Simulation summary

With MACE-MPA-0 (machine-learned potential), we obtain for FeGa6Ge2 (P-62m) (on the lattice of FeAl6Ge2) a shear modulus (Hill average) of 10.64 GPa, a Young's modulus (Hill average) of 30.84 GPa, an elastic constant C11 of 130.2 GPa, an elastic constant C12 of 120.0 GPa, an elastic constant C13 of 87.06 GPa and an elastic constant C33 of 99.19 GPa.
Calculations on Be3CdS4 (P-43m) (on the lattice of Be3ZnS4) with DFT (r2SCAN) yield a shear modulus (Hill average) of 41.28 GPa, a Young's modulus (Hill average) of 110.7 GPa, an elastic constant C11 of 157.9 GPa, an elastic constant C12 of 94.27 GPa and an elastic constant C44 of 49.14 GPa.
With DFT (r2SCAN), we obtain for Mg3Al2S6 (R3) (on the lattice of Mg3Al2Se6) a shear modulus (Hill average) of 21.97 GPa, a Young's modulus (Hill average) of 52.24 GPa, an elastic constant C11 of 59.36 GPa, an elastic constant C12 of 14.38 GPa and an elastic constant C13 of 10.33 GPa.
Calculations on CaBi2HfO6 (R3) with MACE-MPA-0 (machine-learned potential) yield a shear modulus (Hill average) of 29.89 GPa, a Young's modulus (Hill average) of 80.13 GPa, an elastic constant C11 of 154.4 GPa, an elastic constant C12 of 101.1 GPa, an elastic constant C13 of 43.01 GPa and an elastic constant C33 of 107.8 GPa.
Calculations on Bi2TaSbO8 (P2/c) with SevenNet-l3i5+D3(BJ) (machine-learned potential) yield a shear modulus (Hill average) of 34.82 GPa, a Young's modulus (Hill average) of 94.79 GPa, a Poisson's ratio (Hill average) of 0.361, a longitudinal speed of sound in a polycrystal of 4.640 km/s, a transverse speed of sound in a polycrystal of 2.163 km/s and an elastic Debye temperature of 289.1 K.
With SevenNet-0 (machine-learned potential), we obtain for LaPd5 (F-43m) (on the lattice of LaCu5) a shear modulus (Hill average) of 61.34 GPa, a Young's modulus (Hill average) of 170.7 GPa, an elastic constant C11 of 311.9 GPa, an elastic constant C12 of 237.9 GPa, an elastic constant C44 of 86.04 GPa and a Poisson's ratio (Hill average) of 0.392.
Calculations on Cs2LiBiCl6 (Fm-3m) (on the lattice of Cs2LiInCl6) with DFT (PBEsol) yield a shear modulus (Hill average) of 16.93 GPa, a Young's modulus (Hill average) of 43.79 GPa, an elastic constant C11 of 62.65 GPa, an elastic constant C12 of 21.58 GPa and an elastic constant C44 of 14.88 GPa.
With MACE-MPA-0 (machine-learned potential), we obtain for Mn3FeHg2Al2 (Fmmm) a shear modulus (Hill average) of 57.70 GPa, a Young's modulus (Hill average) of 147.2 GPa, a Poisson's ratio (Hill average) of 0.276, a longitudinal speed of sound in a polycrystal of 4.511 km/s, a transverse speed of sound in a polycrystal of 2.510 km/s and an elastic Debye temperature of 335.1 K.
Calculations on Ru3Pd3Al5Sn (Cmm2) with PET-OMAD-S (machine-learned potential) yield a shear modulus (Hill average) of 81.46 GPa, a Young's modulus (Hill average) of 211.8 GPa, a Poisson's ratio (Hill average) of 0.300, a longitudinal speed of sound in a polycrystal of 5.755 km/s, a transverse speed of sound in a polycrystal of 3.076 km/s and an elastic Debye temperature of 423.6 K.
With EAM (force field), we obtain for Co5PdPt2 (R3m) a shear modulus (Hill average) of 61.50 GPa, a Young's modulus (Hill average) of 167.6 GPa, an elastic constant C11 of 303.1 GPa, an elastic constant C12 of 163.5 GPa, an elastic constant C13 of 148.8 GPa and an elastic constant C33 of 302.4 GPa.
Calculations on HgMg4S3Se2 (Imm2) with PET-MAD-S 1.6 (machine-learned potential) yield a shear modulus (Hill average) of 17.88 GPa, a Young's modulus (Hill average) of 48.18 GPa, a Poisson's ratio (Hill average) of 0.347, a longitudinal speed of sound in a polycrystal of 4.549 km/s, a transverse speed of sound in a polycrystal of 2.199 km/s and an elastic Debye temperature of 252.4 K.
With PET-OMat-S (machine-learned potential), we obtain for Y2Cu2Te (P-6m2) a shear modulus (Hill average) of 22.62 GPa, a Young's modulus (Hill average) of 61.13 GPa, an elastic constant C11 of 96.23 GPa, an elastic constant C12 of 58.00 GPa, an elastic constant C13 of 50.39 GPa and an elastic constant C33 of 106.3 GPa.
With PET-OMat-S (machine-learned potential), we obtain for Cu2HfZr2S8 (C2/m) a shear modulus (Hill average) of 29.13 GPa, a Young's modulus (Hill average) of 75.17 GPa, a Poisson's ratio (Hill average) of 0.290, a longitudinal speed of sound in a polycrystal of 4.611 km/s, a transverse speed of sound in a polycrystal of 2.506 km/s and an elastic Debye temperature of 304.1 K.
Calculations on Na3TaS4 (I-42m) with MACE-MPA-0 (machine-learned potential) yield a shear modulus (Hill average) of 7.05 GPa, a Young's modulus (Hill average) of 19.08 GPa, an elastic constant C11 of 28.70 GPa, an elastic constant C12 of 17.80 GPa, an elastic constant C13 of 18.06 GPa and an elastic constant C33 of 29.42 GPa.
With PET-OMAD-S+D3(BJ) (machine-learned potential), we obtain for Bi2Sb2Se3 (R-3m) a shear modulus (Hill average) of 19.53 GPa, a Young's modulus (Hill average) of 51.28 GPa, an elastic constant C11 of 73.52 GPa, an elastic constant C12 of 27.48 GPa, an elastic constant C13 of 38.95 GPa and an elastic constant C33 of 54.05 GPa.
Calculations on CTe2 (Ibam) with HSE06+D3(BJ) yield a shear modulus (Hill average) of 8.10 GPa, a Young's modulus (Hill average) of 18.73 GPa and a Poisson's ratio (Hill average) of 0.157.
Calculations on ZnAgSb (P6_3mc) with SevenNet-0 (machine-learned potential) (remark: doubtful: it relaxed to a cell whose proportions differ from the given one's by over 8%) yield a shear modulus (Hill average) of 8.85 GPa, a Young's modulus (Hill average) of 25.17 GPa, an elastic constant C11 of 62.65 GPa, an elastic constant C12 of 50.16 GPa, an elastic constant C13 of 47.03 GPa and an elastic constant C33 of 75.79 GPa.
Calculations on RbScHf2O6 (P4/mmm) with MACE-MPA-0 (machine-learned potential) yield a shear modulus (Hill average) of 71.47 GPa, a Young's modulus (Hill average) of 181.6 GPa, an elastic constant C11 of 281.9 GPa, an elastic constant C12 of 62.01 GPa, an elastic constant C13 of 46.80 GPa and an elastic constant C33 of 313.2 GPa.
With MACE-MPA-0+D3(BJ) (machine-learned potential), we obtain for Bi4STe5 (Cm) a shear modulus (Hill average) of 17.15 GPa, a Young's modulus (Hill average) of 44.57 GPa and a Poisson's ratio (Hill average) of 0.299.
Calculations on SbSc3Se6 (P21/m) with PET-OMat-S+D3(BJ) (machine-learned potential) yield a shear modulus (Hill average) of 28.12 GPa, a Young's modulus (Hill average) of 72.86 GPa, a Poisson's ratio (Hill average) of 0.296, a longitudinal speed of sound in a polycrystal of 4.293 km/s, a transverse speed of sound in a polycrystal of 2.312 km/s and an elastic Debye temperature of 270.0 K.
Calculations on ZnY2SiN4 (I-42m) (on the lattice of ZnY2GeN4) with SevenNet-0 (machine-learned potential) yield a shear modulus (Hill average) of 35.44 GPa, a Young's modulus (Hill average) of 96.16 GPa, an elastic constant C11 of 162.7 GPa, an elastic constant C12 of 93.72 GPa, an elastic constant C13 of 92.29 GPa and an elastic constant C33 of 132.0 GPa.
With MACE-MPA-0 (machine-learned potential), we obtain for La2ScLuO6 (Pm) a shear modulus (Hill average) of 40.14 GPa, a Young's modulus (Hill average) of 104.1 GPa, a Poisson's ratio (Hill average) of 0.296, a longitudinal speed of sound in a polycrystal of 4.826 km/s, a transverse speed of sound in a polycrystal of 2.596 km/s and an elastic Debye temperature of 338.6 K.
With MACE-MPA-0 (machine-learned potential), we obtain for Sr4Ti4O11 (Amm2) a shear modulus (Hill average) of 81.11 GPa, a Young's modulus (Hill average) of 203.8 GPa, a Poisson's ratio (Hill average) of 0.256, a longitudinal speed of sound in a polycrystal of 7.174 km/s, a transverse speed of sound in a polycrystal of 4.107 km/s and an elastic Debye temperature of 577.0 K.
Calculations on Cs2LiLuI6 (Fm-3m) with PET-OMAD-S (machine-learned potential) yield a shear modulus (Hill average) of 4.58 GPa, a Young's modulus (Hill average) of 12.36 GPa, an elastic constant C11 of 19.38 GPa, an elastic constant C12 of 11.00 GPa, an elastic constant C44 of 4.85 GPa and a Poisson's ratio (Hill average) of 0.351.
Calculations on Y2Pd3ZnSi4 (P-4m2) with PET-OMAD-S (machine-learned potential) yield a shear modulus (Hill average) of 39.82 GPa, a Young's modulus (Hill average) of 108.1 GPa, an elastic constant C11 of 168.2 GPa, an elastic constant C12 of 85.25 GPa, an elastic constant C13 of 116.5 GPa and an elastic constant C33 of 166.6 GPa.
Calculations on Pt3RuNi4 (Pmm2) with DFT (r2SCAN) (remark: doubtful) yield a shear modulus (Hill average) of 92.95 GPa, a Young's modulus (Hill average) of 245.5 GPa, a Poisson's ratio (Hill average) of 0.321, a longitudinal speed of sound in a polycrystal of 4.881 km/s, a transverse speed of sound in a polycrystal of 2.507 km/s and an elastic Debye temperature of 356.2 K.
Calculations on CsRb3P2Cl10 (Pmm2) with DFT (r2SCAN) yield a shear modulus (Hill average) of 7.12 GPa, a Young's modulus (Hill average) of 17.98 GPa, a Poisson's ratio (Hill average) of 0.263, a longitudinal speed of sound in a polycrystal of 2.882 km/s and a transverse speed of sound in a polycrystal of 1.634 km/s.
Calculations on In2B2Al3Sb7 (R3m) with PET-OMat-S+D3(BJ) (machine-learned potential) yield a shear modulus (Hill average) of 24.16 GPa, a Young's modulus (Hill average) of 63.03 GPa, an elastic constant C11 of 81.06 GPa, an elastic constant C12 of 34.01 GPa, an elastic constant C13 of 35.69 GPa and an elastic constant C33 of 118.6 GPa.
With PET-OMAD-S (machine-learned potential), we obtain for Hg2GeSe4 (I-42m) a shear modulus (Hill average) of 11.84 GPa, a Young's modulus (Hill average) of 30.91 GPa, an elastic constant C11 of 36.99 GPa, an elastic constant C12 of 15.12 GPa, an elastic constant C13 of 24.95 GPa and an elastic constant C33 of 39.83 GPa.
Calculations on Sn2PbCdSe4 (Cmmm) with vdW-DF-cx yield a shear modulus (Hill average) of 25.71 GPa, a Young's modulus (Hill average) of 67.30 GPa, a Poisson's ratio (Hill average) of 0.309, a longitudinal speed of sound in a polycrystal of 3.693 km/s, a transverse speed of sound in a polycrystal of 1.942 km/s and an elastic Debye temperature of 216.7 K.
With rev-vdW-DF2, we obtain for orthorhombic HgO a shear modulus (Hill average) of 13.93 GPa, a Young's modulus (Hill average) of 37.63 GPa and a Poisson's ratio (Hill average) of 0.351.
Calculations on MgYAu2 (P63/mmc) with PET-OMAD-S (machine-learned potential) yield a shear modulus (Hill average) of 39.23 GPa, a Young's modulus (Hill average) of 103.3 GPa, an elastic constant C11 of 141.8 GPa, an elastic constant C12 of 70.91 GPa, an elastic constant C13 of 61.67 GPa and an elastic constant C33 of 173.7 GPa.